Q: What does LDA give for BaNb3O6 (space group Cm)?
A: The electronic density of states near the Fermi level (within about 0.4 eV) is 0.410 states/eV per atom.

Task: estimate the r²SCAN result for C1 N1 Zr3 (space group R3c).
Answer: electronic density of states near the Fermi level (within about 0.4 eV) 0.579 states/eV per atom

Q: What does GGA-PBEsol give for a Sn_Sb center in skutterudite FeSb3 (on 1 of 24 sublattice sites)?
A: The electronic density of states near the Fermi level (within about 0.4 eV) is 0.735 states/eV per atom, the spin polarisation of the electronic states near the Fermi level is -49.40 %, the net spin magnetisation per cell is 6.142 μB and the max. atomic spin moment ms is 0.865 μB.

Task: estimate the rSCAN result for a Hf_Zr center in Nb2 Zr1 (space group Fd-3m) (doped with 25% hafnium).
Answer: electronic density of states near the Fermi level (within about 0.4 eV) 1.581 states/eV per atom

Q: What does r2SCAN+rVV10 give for a neutral Vac_Fe center (12-fold site) in Fe3 Mo3 N1 (space group Fd-3m) (28-atom supercell) (remark: not the ground state)?
A: The electronic density of states near the Fermi level (within about 0.4 eV) is 0.731 states/eV per atom, the spin polarisation of the electronic states near the Fermi level is -1.94 %, the net spin magnetisation per cell is 27.7 μB and the max. atomic spin moment ms is 2.734 μB.

Q: What does GGA-PBEsol give for Co1 Ni1 Si2 Zr1 (space group I-4m2)?
A: The electronic density of states near the Fermi level (within about 0.4 eV) is 0.657 states/eV per atom, the spin polarisation of the electronic states near the Fermi level is 2.01 % and the max. atomic spin moment ms is 0.400 μB.

Q: What does r²SCAN give for a neutral Ti vacancy in Ti3Co3Ge2Si (space group P3) (27-atom cell)?
A: The electronic density of states near the Fermi level (within about 0.4 eV) is 0.643 states/eV per atom.

Task: estimate the PW91 result for a neutral Sn_Ge center in C3 Ge1 Sn4 (space group R3m) (32-atom supercell).
Answer: electronic density of states near the Fermi level (within about 0.4 eV) 0.185 states/eV per atom

Q: What does r²SCAN give for Nb1 Ru4 Ta1 Ti2 (space group R-3m)?
A: The electronic density of states near the Fermi level (within about 0.4 eV) is 1.022 states/eV per atom.

Task: estimate the GGA-PBEsol result for A15 Nb3Si (remark: doubtful).
Answer: electronic density of states near the Fermi level (within about 0.4 eV) 1.026 states/eV per atom

Task: estimate the GGA-PBEsol result for beta-Sn (space group I41/amd).
Answer: electronic density of states near the Fermi level (within about 0.4 eV) 0.457 states/eV per atom, isotropically averaged Drude plasma energy 9.205 eV, in-plane Drude plasma frequency 9.498 eV, Drude plasma energy ħω_p along the c axis 8.589 eV, orientation-averaged ρλ product 8.161 10⁻¹⁶ Ω m² and (ρλ)_ab 7.718 10⁻¹⁶ Ω m²

Task: estimate the r²SCAN result for a Mo_Hf center (next to 2 C and 4 N) in C1 Hf2 N1 (space group P-1) (on 1 of 16 sublattice sites).
Answer: electronic density of states near the Fermi level (within about 0.4 eV) 0.198 states/eV per atom

Q: What does PBE+D3(BJ) give for an As_Te center in S2 Se1 Sn2 Te1 (space group P3m1) (on 1 of 4 sublattice sites)?
A: The electronic density of states near the Fermi level (within about 0.4 eV) is 0.255 states/eV per atom.

Q: What does r²SCAN give for an Al_Si center (next to 2 Si, 3 Ti and 4 Zr) in Si2 Ti1 Zr1 (space group P2_1/m) (doped with 25% aluminum)?
A: The electronic density of states near the Fermi level (within about 0.4 eV) is 0.436 states/eV per atom.

Task: estimate the r2SCAN+D3(BJ) result for TaWS3Te (space group P3m1).
Answer: electronic density of states near the Fermi level (within about 0.4 eV) 0.402 states/eV per atom

Task: estimate the rVV10 result for Zn substituting for Al in B2 AlRh (space group Pm-3m) (1 in 16) (remark: doubtful).
Answer: electronic density of states near the Fermi level (within about 0.4 eV) 0.258 states/eV per atom

Task: estimate the LDA result for rock-salt TiN.
Answer: electronic density of states near the Fermi level (within about 0.4 eV) 0.393 states/eV per atom

Task: estimate the TPSS result for a neutral Vac_Hg center in Hg4 Pt1 (space group Im-3m) (25-atom supercell).
Answer: electronic density of states near the Fermi level (within about 0.4 eV) 0.266 states/eV per atom

Task: estimate the PBE+U result for Fe1 Ni1 O6 Sr2 (space group P4/mmm) (remark: doubtful).
Answer: electronic density of states near the Fermi level (within about 0.4 eV) 0.417 states/eV per atom and spin polarisation of the electronic states near the Fermi level 46.41 %

Q: What does r²SCAN give for a neutral Hf vacancy in C14 HfAl2 (space group P63/mmc) (36-atom cell)?
A: The electronic density of states near the Fermi level (within about 0.4 eV) is 0.324 states/eV per atom.

Q: What does r²SCAN give for the B1 Mo1(110) surface (space group I4_1/amd) (slab thickness = 5.5 Å)?
A: The electronic density of states near the Fermi level (within about 0.4 eV) is 0.505 states/eV per atom.

Q: What does WC give for Hf1 N2 Ti1 (space group P4/mmm)?
A: The electronic density of states near the Fermi level (within about 0.4 eV) is 0.395 states/eV per atom.

Task: estimate the GGA-PBEsol result for a Hg_Al center (next to 8 Al, 1 Nb, 1 Ti and 2 W) in Al12 Nb1 Ti1 W2 (space group Fmmm) (on 1 of 24 sublattice sites) (remark: doubtful: the average over energy may be far from the value at the Fermi level itself, and can even change the other way).
Answer: electronic density of states near the Fermi level (within about 0.4 eV) 0.319 states/eV per atom

Q: What does r2SCAN+D3(BJ)-ATM give for a sheet of TiSTe (under +3% of biaxial strain in its plane)?
A: The electronic density of states near the Fermi level (within about 0.4 eV) is 0.300 states/eV per atom.

Q: What does r²SCAN give for rock-salt YSe (space group Fm-3m)?
A: The electronic density of states near the Fermi level (within about 0.4 eV) is 0.476 states/eV per atom.

Q: What does GGA-PBEsol give for C2 Ge1 Si5 Sn2 (space group Imm2) (remark: doubtful)?
A: The electronic density of states near the Fermi level (within about 0.4 eV) is 0.228 states/eV per atom.

Task: estimate the GGA-PBE result for a neutral Vac_Zr center in N1 Zr1 (space group Cmcm) (biaxially strained by +2.25% in the (10-10) plane, cell of 32 atoms).
Answer: electronic density of states near the Fermi level (within about 0.4 eV) 0.310 states/eV per atom

Q: What does PBE+D3 give for a neutral Vac_Hg center in Hg2 Mg1 N2 (space group P-3m1) (35-atom supercell)?
A: The electronic density of states near the Fermi level (within about 0.4 eV) is 0.492 states/eV per atom.

Q: What does rev-vdW-DF2 give for an I_S center (next to 3 Ta) in S4 Ta1 W1 (space group P-6m2) (on 1 of 16 sublattice sites)?
A: The electronic density of states near the Fermi level (within about 0.4 eV) is 0.254 states/eV per atom.

Task: estimate the GGA-PBEsol result for a Si_Al center in Al1 C1 Ta1 Ti1 (space group P-3m1) (on 1 of 8 sublattice sites).
Answer: electronic density of states near the Fermi level (within about 0.4 eV) 0.313 states/eV per atom

Task: estimate the r²SCAN result for a Zn_Cu center (site 2 of 2) in famatinite Cu3SbS4 (space group I-42m) (doped with 16.7% zinc).
Answer: electronic density of states near the Fermi level (within about 0.4 eV) 0.307 states/eV per atom

Task: estimate the GGA-PBEsol result for C1 N2 Nb1 Ta2 (space group P3m1).
Answer: electronic density of states near the Fermi level (within about 0.4 eV) 0.385 states/eV per atom